Computed values

According to CCSD(T)//ωB97X-D3(BJ), gaseous P(NMe2)3 (name: tris(dimethylamino)phosphine) (remark: not checked against measurements) has a vertical ionization potential of 7.60 eV and an adiabatic ionization energy of 6.78 eV. According to ωB97M-V//ωB97X-D3(BJ), gaseous AsH2(NiPr2) (name: (diisopropylamino)arsine) (remark: not checked against measurements) has a vertical ionization potential of 7.88 eV. According to CCSD(T)//ωB97X-D3(BJ), gaseous TaCl5(PH3) (name: pentachloro(phosphine)tantalum) (remark: not checked against measurements) has a vertical ionization potential of 10.59 eV, an electron affinity at the fixed neutral geometry of 2.06 eV, an EA_adiab of 2.42 eV and a first VDE of the corresponding monoanion of 2.73 eV. At the CCSD(T)//ωB97X-D3(BJ) level, gaseous IrF(CO)3 (name: tricarbonylfluoroiridium) (remark: not checked against measurements) shows a vertical ionization potential of 9.31 eV, an adiabatic ionization energy of 9.17 eV, an electron affinity at the fixed neutral geometry of 1.08 eV, an EA_adiab of 1.34 eV and a first VDE of the corresponding monoanion of 1.43 eV. At the ωB97M-V//ωB97X-D3(BJ) level, gaseous ScH(OiPr)2 (name: hydridodiisopropoxoscandium) (remark: not checked against measurements) shows a vertical ionization potential of 9.32 eV, an adiabatic IP (cation undergoes rearrangement) of 7.31 eV, an electron affinity at the fixed neutral geometry of 0.10 eV, an EA_adiab of 0.35 eV and a first VDE of the corresponding monoanion of 0.55 eV. According to CCSD(T)//ωB97X-D3(BJ), gaseous CuCl(PMe3) (name: chloro(trimethylphosphine)copper) (remark: not checked against measurements) has a vertical ionization potential of 9.11 eV and an adiabatic ionization energy of 8.83 eV. At the CCSD(T)//ωB97X-D3(BJ) level, gaseous IrCp(NH3) (name: ammine(cyclopentadienyl)iridium) (remark: not checked against measurements) shows a vertical ionization potential of 5.69 eV, an adiabatic ionization energy of 5.67 eV, an AEA (anion rearranges) of 0.35 eV and a vertical detachment energy of the rearranged anion of 0.90 eV. According to B2GP-PLYP-D3(BJ)//ωB97X-D3(BJ), gaseous Co(CO)2(NO)(thf) (name: dicarbonyl(nitrosyl)(tetrahydrofuran)cobalt) (remark: not checked against measurements; an electronic state is unsure) has a vertical ionization potential of 7.79 eV. At the ωB97M-V//ωB97X-D3(BJ) level, gaseous ZrCl3(hfac) (name: trichloro(hexafluoroacetylacetonato)zirconium) (remark: not checked against measurements) shows a vertical ionization potential of 10.77 eV, an adiabatic ionization energy of 10.15 eV, an electron affinity at the fixed neutral geometry of 2.34 eV, an EA_adiab of 3.08 eV and a first VDE of the corresponding monoanion of 3.70 eV. According to r2SCAN-D4//ωB97X-D3(BJ), gaseous SbMe2(OiPr) (name: isopropoxodimethylantimony) (remark: not checked against measurements) has a vertical ionization potential of 8.26 eV and an adiabatic ionization energy of 7.82 eV. According to PBE0-D3(BJ)//ωB97X-D3(BJ), gaseous Cr(CO)4(PMe3) (name: tetracarbonyl(trimethylphosphine)chromium) (remark: not checked against measurements; the double hybrid and the other functionals disagree) has a vertical ionization potential of 7.19 eV and an electron affinity at the fixed neutral geometry of 1.29 eV. At the B2GP-PLYP-D3(BJ)//ωB97X-D3(BJ) level, gaseous Ti(NEt2)4 (name: tetrakis(diethylamido)titanium) (remark: not checked against measurements) shows a vertical ionization potential of 7.07 eV, an adiabatic ionization energy of 6.55 eV, an EA_adiab of 0.24 eV and a first VDE of the corresponding monoanion of 0.66 eV. According to CCSD(T)//ωB97X-D3(BJ), gaseous SnMe2(CF3) (name: dimethyl(trifluoromethyl)tin) (remark: not checked against measurements) has a vertical ionization potential of 8.13 eV, an adiabatic ionization energy of 7.19 eV, an electron affinity at the fixed neutral geometry of 1.71 eV, an EA_adiab of 2.42 eV and a first VDE of the corresponding monoanion of 2.88 eV. According to B2GP-PLYP-D3(BJ)//ωB97X-D3(BJ), gaseous LaEt2(OH) (name: diethyl(hydroxo)lanthanum) (remark: not checked against measurements) has a vertical ionization potential of 7.49 eV, an adiabatic IP (cation undergoes rearrangement) of 6.51 eV, an EA_adiab of 0.33 eV and a first VDE of the corresponding monoanion of 0.55 eV. According to CCSD(T)//ωB97X-D3(BJ), gaseous S(NEtMe)2 (name: bis(ethylmethylamido)sulfur) (remark: not checked against measurements) has a vertical ionization potential of 8.07 eV and an adiabatic ionization energy of 7.16 eV. According to CCSD(T)//ωB97X-D3(BJ), gaseous CrF5 (name: chromium pentafluoride) (remark: not checked against measurements; a large triples correction; this method's vertical and adiabatic electronic energies are in an impossible order, so at least one is poor) has a vertical ionization potential of 12.35 eV. At the CCSD(T)//ωB97X-D3(BJ) level, gaseous TiCl3(O2CH) (name: trichloro(formato)titanium) (remark: not checked against measurements) shows a vertical ionization potential of 11.42 eV and an adiabatic IP (cation undergoes rearrangement) of 10.80 eV. According to ωB97M-V//ωB97X-D3(BJ), gaseous YCp2(SH) (name: bis(cyclopentadienyl)(sulfanyl)yttrium) (remark: not checked against measurements) has a vertical ionization potential of 8.58 eV, an adiabatic ionization energy of 7.99 eV, an electron affinity at the fixed neutral geometry of 0.17 eV, an EA_adiab of 0.33 eV and a first VDE of the corresponding monoanion of 0.39 eV. According to B2GP-PLYP-D3(BJ)//ωB97X-D3(BJ), gaseous CoFCl(tmeda) (name: chlorofluoro(tetramethylethylenediamine)cobalt) (remark: not checked against measurements) has a vertical ionization potential of 8.04 eV and an adiabatic ionization energy of 7.70 eV. According to CCSD(T)//ωB97X-D3(BJ), gaseous Nb(vinyl)F4 (name: tetrafluoro(vinyl)niobium) (remark: not checked against measurements) has a vertical ionization potential of 11.28 eV, an adiabatic ionization energy of 9.85 eV, an electron affinity at the fixed neutral geometry of 1.13 eV, an EA_adiab of 1.79 eV and a first VDE of the corresponding monoanion of 2.30 eV. According to r2SCAN-D4//ωB97X-D3(BJ), gaseous PdBr2 (name: palladium dibromide) (remark: not checked against measurements; this method's vertical and adiabatic electronic energies are in an impossible order, so at least one is poor) has a vertical ionization potential of 9.33 eV and an adiabatic IP (cation undergoes rearrangement) of 9.57 eV. According to CCSD(T)//ωB97X-D3(BJ), gaseous AlMe2(OtBu) (name: (tert-butoxo)dimethylaluminium) (remark: not checked against measurements) has a vertical ionization potential of 9.64 eV and an adiabatic ionization energy of 8.96 eV. According to CCSD(T)//ωB97X-D3(BJ), gaseous Fe(CO)2(NO) (name: dicarbonyl(nitrosyl)iron) (remark: not checked against measurements) has a vertical ionization potential of 7.63 eV, an adiabatic ionization energy of 7.20 eV and an electron affinity at the fixed neutral geometry of 1.39 eV.